Calculated properties

| Compound | Symmetry | System | Theory | Electron effective mass m* [m_e] |
|---|---|---|---|---|
| trigonal PbAs2O6 | P-31m | cell parameters taken from PbSb2O6 | r²SCAN | 0.34 |
| cubic SrS | Fm-3m | cell parameters taken from BaS | rev-vdW-DF2 | 0.47 |